A (101)-oriented surface of SnO2 (P4_2/mnm) (rutile-type structure, 15.9 Å slab, relaxed in the 1×1 cell, cut between atomic planes 1.03 Å apart, with O outermost on both sides) was studied in r²SCAN (remark: on a k-mesh that may miss the band edges), where its calculated slab Eg (incl. surface states) equals 1.29 eV. The recoil ejection of SiHCl2 from the surface of HCl-treated Si(111) (starting termination of one H per top Si, uptake of 5.2 HCl per nm²) (kick along the outward normal to the group SiHCl2 as a whole, which has 1 Si-Si bond to the surface and whose Si lies 2.82 Å below the highest atom, 1.15 nm² cell at 0 K) was studied in r²SCAN (remark: on a coarse k-mesh that may miss the band edges), where its calculated bandgap (Eg) of the slab model before recoil momentum is imparted equals 1.60 eV. The recoil ejection of H3O from the surface of amorphous HfO2 with 6.7 OH per nm², then modified (added HCl: 6.7 per nm²) (kick along the outward normal to the group H3O as a whole, which has no covalent bonds to the surface and whose O lies 0.41 Å below the highest atom, 1.19 nm² cell at 0 K) was studied in r²SCAN (remark: a learned potential made the glass; on a coarse k-mesh that may miss the band edges), where its calculated bandgap (Eg) of the slab model before recoil momentum is imparted equals 4.44 eV.